Simulation summary

compound  symmetry  system  theory  remark  result
Au₃V  R3̄m  -  GGA-PBEsol  -  magnetic moment 0.8 μB per atom
HfMoS₈Sn₂  C2/m  at 0.5 GPa  r²SCAN+SOC  -  density of states within about 0.4 eV of the Fermi level 0.433 states/eV per atom
HgMgS₃Zn  P3m1  -  GGA-PBEsol  doubtful  mean electronic relative permittivity 6.681; mean lattice thermal conductivity at 300 K 2.634 W/(m K); lattice thermal conductivity across the c axis at 300 K 3.205 W/(m K); lattice thermal conductivity along the c axis at 300 K 1.491 W/(m K); mean lattice thermal conductivity at 300 K with a single isotope of each element 2.695 W/(m K); long-wavelength refractive index (mean over directions) 2.585
BaB2HfO6  R-3  -  M05-2X  -  computed smallest direct gap 9.852 eV
NV  I4₁md  -  optPBE-vdW  without LO-TO splitting  highest zone-center phonon 662 cm⁻¹
Ca4Si2Se7S  Pm  -  r²SCAN+D3(BJ)  doubtful: it includes the strain energy of another functional's geometry  formation energy -1.6 eV per atom
Co₄FeMn  P3m1  -  LAK  -  magnetic moment 2.3 μB per atom
Cu₂LiSi  Fm3̄m  at 20 GPa  GGA-PBEsol  -  density of states within about 0.2 eV of the Fermi level 0.198 states/eV per atom; mean Fermi velocity 11.31 10⁵ m/s; shear modulus (Hill average) 89.08 GPa; Young's modulus (Hill average) 233.4 GPa; elastic constant C11 255.9 GPa; elastic constant C12 178.9 GPa
CaH₆RuSr  F4̄3m  -  WC  doubtful: it includes the strain energy of another functional's geometry  energy of mixing from Sr2RuH6 and Ca2RuH6 in the Fm-3m structure 10.88 meV/atom
AlCr₆Ge  Pm3̄  on the lattice of Mo6AlGe  r²SCAN  -  density of states within about 0.2 eV of the Fermi level 0.815 states/eV per atom
H₂HfSe  R3m  -1.5% biaxial strain in the (0001) plane  DD-r²SCANH  -  computed smallest direct gap 1.291 eV
Pt2As  Immm  on the lattice of Ni2As  LDA  -  density of states within about 0.2 eV of the Fermi level 0.331 states/eV per atom; mean Fermi velocity 8.255 10⁵ m/s
AuBaP₃Si₂  P2₁/m  -  TASK  -  hole mass (harmonic mean over directions) 0.423 m_e
CaF2-type NiSi₂  -  +2% biaxial strain in the (001) plane  r²SCAN  -  resistivity times mean free path, ρλ (in the basal plane) 13.17 10⁻¹⁶ Ω m²; resistivity times mean free path, ρλ (along c) 15.37 10⁻¹⁶ Ω m²; energy relative to the unstrained cell 5.416 meV/atom; mean in-plane stress, positive in tension 3.245 GPa
Ca₅Pd  P6̄2m  -  HSE03  without LO-TO splitting  highest zone-center phonon 202 cm⁻¹
C₅Mo₂TiW₂  P3m1  -  HSE  -  computed band gap 0.0 eV